Formula  Space group  System  Method  Electron effective mass [m_e]
Cu4Zn2SiGeS8  C2  +3% uniaxial strain along [010], other dimensions held  GGA-PBEsol  0.17